First-principles data

crystal & symmetry & case & functional & remark & result \\
\hline
Cu4GaP10 & R3m & neutral Cu vacancy (4-fold site), 30-atom cell & r²SCAN & - & density of states within about 0.4 eV of the Fermi level 0.420 states/eV per atom \\
PtTeCl2 & P-1 & - & rev-vdW-DF2 & - & bulk modulus 27 GPa \\
trigonal Ba$_{3}$Hf$_{2}$BiO$_{9}$ & P-3 & - & PBEsol & doubtful: the average over energy may be far from the value at the Fermi level itself, and can even change the other way & density of states within about 0.4 eV of the Fermi level 0.180 states/eV per atom \\
monoclinic AgCu$_{2}$Al$_{5}$ & Cm & neutral copper vacancy ($\mathrm{V_{Cu}}$) (next to 2 Ag, 5 Al and 5 Cu), 24-atom cell, from the pure elements & r²SCAN & - & formation energy 0.75 eV \\
Pt2Sn3 & P63/mmc & W substituting for Sn (10-fold site), 5.56% W & HSE06 & - & density of states within about 0.4 eV of the Fermi level 0.294 states/eV per atom \\
tetragonal Hf$_{2}$Zr$_{2}$TiN$_{5}$ & I4mm & (110) surface, 9.0 Å film & vdW-DF-cx & doubtful: it includes the strain energy of another functional's geometry & surface energy 1.90 J/m² \\
tetragonal Ta$_{4}$Ir & I4/m & cobalt-on-iridium substitution ($\mathrm{Co_{Ir}}$), 1 in 5 & r²SCAN & - & density of states within about 0.4 eV of the Fermi level 0.679 states/eV per atom \\
NbVMn$_{2}$ & - & film with its surfaces parallel to the (110) planes, about 10 Å thick, with Fe for the outermost Mn & HSE06 & - & density of states within about 0.2 eV of the Fermi level 0.375 states/eV per atom \\
monoclinic Sc$_{3}$FeSi$_{3}$ & C2/m & nickel-on-iron substitution ($\mathrm{Ni_{Fe}}$), 1 in 6 & HISS & - & density of states within about 0.4 eV of the Fermi level 0.371 states/eV per atom \\
trigonal strontium phosphide & P-3m1 & neutral strontium vacancy ($\mathrm{V_{Sr}}$) (12-fold site), 30-atom cell & r²SCAN & doubtful: it relaxed to a cell whose proportions differ from the given one's by over 8% & net spin moment of the cell 1.221 μB; largest spin moment on one atom 0.061 μB \\
tetragonal Cu$_{2}$InAlTe$_{4}$ & I-42m & (100) surface, 6.1 Å film & PBEsol & - & ionization energy 4.72 eV \\
rhombohedral Ba$_{2}$PtPdGa$_{6}$ & R-3m & neutral palladium vacancy ($\mathrm{V_{Pd}}$), 40-atom cell & r²SCAN & - & density of states within about 0.4 eV of the Fermi level 0.309 states/eV per atom \\
P4N6O & Pnnm & (010) surface, 6.9 Å film & AM05 & - & ionization energy 6.37 eV \\
tetragonal Nb$_{6}$WRh & I4/mmm & nickel-on-rhodium substitution ($\mathrm{Ni_{Rh}}$), 1 in 4 & PBEsol & - & density of states within about 0.4 eV of the Fermi level 0.826 states/eV per atom \\
orthorhombic Cu$_{2}$GeS$_{2}$Se & Imm2 & - & SevenNet-0 (machine-learned potential) & - & volume 19.9 Å³ per atom \\
triclinic Sn$_{3}$Te$_{2}$S$_{2}$ & P-1 & selenium-on-tellurium substitution ($\mathrm{Se_{Te}}$), 1 in 10 & rev-vdW-DF2 & doubtful: it includes the strain energy of another functional's geometry & substitution energy -0.17 eV \\